DFT results

We ran r²SCAN on AsGePZn (I212121) ((1,1) superlattice) and found that its density is 4.784 g/cm³, its mean distance to the nearest neighbour is 2.375 Å, its lattice constant a is 5.535 Å, its lattice constant b is 5.574 Å, its lattice constant c is 10.97 Å and its mean distance from P to its 4 nearest neighbours is 2.362 Å.
When ordered LiTa0.5Nb0.5O3 (R3) ((1,1) superlattice) is calculated with GGA-PBEsol, the volume is 10.5 Å³ per atom.
When NaCl (Fm-3m) is measured, the formation enthalpy is -411 kJ/mol (298 K, bomb calorimetry). When halite (sodium chloride) is calculated with r²SCAN, the formation energy is -2.09 eV per atom.
When a 2D form of tungsten disulfide (bilayer, parallel stacking, S over S) is calculated with GGA-PBE, the ionization energy is 5.49 eV.
When KTaO3 (Pm-3m) is measured, the density is 7.012 g/cm³ (cubic perovskite) and a = 3.98 Å (cubic). When KTO (Pm-3m) is calculated with GGA-PBE, the density is 6.808 g/cm³, the mean distance to the nearest neighbour is 2.181 Å, the lattice constant a is 4.029 Å and the mean distance from Ta to its 6 nearest neighbours is 2.014 Å.
We ran HSE06@PBE on a 2D form of platinum disulfide (parallel-stacked bilayer, S on top of Pt) and found that its electron affinity is 4.51 eV.
When CoCuGaAs (Pmn21) is calculated with GGA-PBE, the formation energy is -0.12 eV per atom.
When ScN (Fm-3m) is calculated with WC, the density of states within about 0.4 eV of the Fermi level is 0.041 states/eV per atom.
When Sn2Ge2TeSSe2 (Pm) (1 + 1 superlattice) is calculated with rev-vdW-DF2, the hole mass (harmonic mean over directions) is 0.435 m_e.
When ordered Hf0.5Ti0.5O2 (I-4m2) ((1,1) superlattice) is calculated with PET-OMat-S (machine-learned potential), the volume is 12.9 Å³ per atom.
When Al2B2N2AsP (P3m1) (2 + 2 superlattice) is calculated with MACE-MPA-0 (machine-learned potential), the formation energy is -0.64 eV per atom.
We ran GGA-PBEsol on ordered HgTe0.25S0.25Se0.5 (P3m1) ((1,1) superlattice) and found that its density is 7.886 g/cm³, its mean distance to the nearest neighbour is 2.640 Å, its lattice constant a is 4.364 Å, its lattice constant c is 14.30 Å, its mean distance from S to its 4 nearest neighbours is 2.601 Å and its mean distance from Te to its 4 nearest neighbours is 2.778 Å.
We ran GGA-PBEsol on NiPdPt2Si4 (Pm) ((2,2) superlattice) (remark: doubtful: differences from other cells or methods may come from unequal k-meshes, smearings or other settings) and found that its density of states within about 0.4 eV of the Fermi level is 0.279 states/eV per atom.
We ran DFT-LDA on a 2D form of BiSbSe2Te (bilayer, 180° twist, Se on top of Se) and found that its calculated band gap is 0.62 eV.
We ran PBE+D3(BJ) on Ga4NP3 (Amm2) (remark: doubtful: it includes the strain energy of another functional's geometry) and found that its formation energy is -0.29 eV per atom.
When a sheet of ZrSSe is calculated with HSE (remark: doubtful), the ionization energy is 6.23 eV.
When a 2D form of tin disulfide (double layer, interlayer rotation 180°, S over a subsurface S site) is calculated with r²SCAN, the calculated band gap is 1.77 eV.
When Al2Ga2SbAs3 (R3m) is calculated with SevenNet-0+D3(BJ) (machine-learned potential), the elastic Debye temperature is 255.4 K.
We ran GGA-PBEsol on AgPt (P4/mmm) ((1,1) superlattice) and found that its volume is 15.7 Å³ per atom.
When PtSi2Ti (Pmn21) is calculated with GGA-PBEsol, the volume is 15.1 Å³ per atom.
When a 2D form of SSeTi (parallel-stacked bilayer, Se on top of S) is calculated with vdW-DF-cx, the density of states within about 0.2 eV of the Fermi level is 0.246 states/eV per atom and the binding energy of the two layers is 0.262 J/m².
We ran GGA-PBE on Al2O8SbV (P3m1) ((1,1) superlattice) and found that its hole mass (harmonic mean over directions) is 1.975 m_e.
When CoNiSi4 (P4/mmm) ((1,1) superlattice) is calculated with rSCAN, the density of states within about 0.4 eV of the Fermi level is 0.172 states/eV per atom.
We ran rev-vdW-DF2 on ordered W0.5Mo0.5Se0.5S0.5Te (P3m1) ((1,1) superlattice) and found that its density is 8.129 g/cm³, its mean distance to the nearest neighbour is 2.573 Å, its lattice constant a is 3.383 Å, its lattice constant c is 13.32 Å, its mean distance from Se to its 3 nearest neighbours is 2.552 Å and its mean distance from S to its 3 nearest neighbours is 2.442 Å.